Calculations on La3Y7 (C2/m) with r²SCAN yield a logarithmic volume derivative of the magnetic moment of 6.86 and a hydrostatic bulk modulus of 32.1 GPa.

With r²SCAN, we obtain for MnFe3Rh12 (P4/mmm) a logarithmic volume derivative of the magnetic moment of 0.81 and a hydrostatic bulk modulus of 235 GPa.

Calculations on VNi2Rh6 (C2/m) with r²SCAN yield a logarithmic volume derivative of the magnetic moment of 9.11 and a hydrostatic bulk modulus of 247 GPa.

Calculations on C12 Fe8 La21 Sn7 (#225) with r²SCAN yield a logarithmic volume derivative of the magnetic moment of 1.83 and a hydrostatic bulk modulus of 62.8 GPa.

With r²SCAN, we obtain for Ge1 Mn1 V2 (#40) a logarithmic volume derivative of the magnetic moment of 3.14 and a hydrostatic bulk modulus of 136 GPa.

With r²SCAN, we obtain for Ca1 O6 Sb1 Sr2 (#14) a logarithmic volume derivative of the magnetic moment of 0.17 and a hydrostatic bulk modulus of 114 GPa.

Calculations on fct CoPt with r²SCAN yield a logarithmic volume derivative of the magnetic moment of 0.32 and a hydrostatic bulk modulus of 228 GPa.

With r²SCAN, we obtain for Cr1 Ni3 Te4 (#215) a logarithmic volume derivative of the magnetic moment of 1.24 and a hydrostatic bulk modulus of 43.8 GPa.

With r²SCAN, we obtain for Al1 V6 Zn1 (#38) a logarithmic volume derivative of the magnetic moment of 2.28 and a hydrostatic bulk modulus of 136 GPa.

With r²SCAN, we obtain for V3Ir5 (Cmmm) a logarithmic volume derivative of the magnetic moment of 3.73 and a hydrostatic bulk modulus of 310 GPa.

Calculations on Gd1 Ni1 Sb2 (#129) with r²SCAN yield a logarithmic volume derivative of the magnetic moment of 0.04 and a hydrostatic bulk modulus of 76.6 GPa.

Calculations on Fe8Co (I4/mmm) with r²SCAN yield a logarithmic volume derivative of the magnetic moment of 0.51 and a hydrostatic bulk modulus of 182 GPa.

Calculations on Co4 Mg1 Sc1 (#216) with r²SCAN yield a logarithmic volume derivative of the magnetic moment of 0.80 and a hydrostatic bulk modulus of 137 GPa.

Calculations on Mo1 Nb1 S8 Ta2 (#25) with r²SCAN+rVV10 yield a logarithmic volume derivative of the magnetic moment of 0.50 and a hydrostatic bulk modulus of 39.9 GPa.

With r²SCAN, we obtain for Co4 Ga1 La4 (#12) a logarithmic volume derivative of the magnetic moment of 1.56 and a hydrostatic bulk modulus of 49.3 GPa.

Calculations on Mn1 Nb1 Si1 (#62) with r²SCAN yield a logarithmic volume derivative of the magnetic moment of 1.93 and a hydrostatic bulk modulus of 184 GPa.

Calculations on Mn1 Pt6 Zn1 (#123) with r²SCAN yield a logarithmic volume derivative of the magnetic moment of 0.41 and a hydrostatic bulk modulus of 231 GPa.

Calculations on Mn1 Pt4 Zn3 (#139) with r²SCAN yield a logarithmic volume derivative of the magnetic moment of 0.29 and a hydrostatic bulk modulus of 190 GPa.

Calculations on Ge2 Ir1 Sc6 (#189) with r²SCAN yield a logarithmic volume derivative of the magnetic moment of -0.22 and a hydrostatic bulk modulus of 90.9 GPa.

Calculations on Fe3 Nb2 Zn1 (#166) with r²SCAN yield a logarithmic volume derivative of the magnetic moment of 1.48 and a hydrostatic bulk modulus of 167 GPa.

With r²SCAN, we obtain for Rh2VGa (I4/mmm) a logarithmic volume derivative of the magnetic moment of 3.64 and a hydrostatic bulk modulus of 227 GPa.

Calculations on B2 C1 Ce1 Rh2 (#139) with r²SCAN yield a logarithmic volume derivative of the magnetic moment of 3.36 and a hydrostatic bulk modulus of 205 GPa.

Calculations on Al5 Y4 Zr1 (#123) with r²SCAN yield a logarithmic volume derivative of the magnetic moment of 0.73 and a hydrostatic bulk modulus of 70.5 GPa.

With r²SCAN, we obtain for Al1 Gd2 Ni2 (#71) a logarithmic volume derivative of the magnetic moment of 0.10 and a hydrostatic bulk modulus of 90.4 GPa.

With r²SCAN, we obtain for Pd1 Pt1 V2 (#123) a logarithmic volume derivative of the magnetic moment of 4.26 and a hydrostatic bulk modulus of 187 GPa.

With r²SCAN, we obtain for V2MnIr (F-43m) a logarithmic volume derivative of the magnetic moment of 1.11 and a hydrostatic bulk modulus of 195 GPa.

Calculations on Br3 C1 Eu2 Li1 N2 (#227) with r²SCAN yield a logarithmic volume derivative of the magnetic moment of 0.01 and a hydrostatic bulk modulus of 42.3 GPa.

With r²SCAN, we obtain for Fe2 Sn1 (#62) a logarithmic volume derivative of the magnetic moment of 0.78 and a hydrostatic bulk modulus of 104 GPa.

Calculations on CoPtSi (F-43m) with r²SCAN yield a logarithmic volume derivative of the magnetic moment of 6.31 and a hydrostatic bulk modulus of 169 GPa.

With r²SCAN, we obtain for Pt5 Rh1 Zn4 (#123) a logarithmic volume derivative of the magnetic moment of 1.21 and a hydrostatic bulk modulus of 207 GPa.

Calculations on Fe2 Ga1 Si1 (#221) with r²SCAN yield a logarithmic volume derivative of the magnetic moment of 2.06 and a hydrostatic bulk modulus of 236 GPa.

Calculations on Co1 Ga1 Ru1 Y2 (#44) with r²SCAN yield a logarithmic volume derivative of the magnetic moment of 2.37 and a hydrostatic bulk modulus of 92.5 GPa.